First-principles data

With GGA-PBEsol, we obtain for AlAsInP (space group Pmm2) a volume of 24.0 Å³ per atom.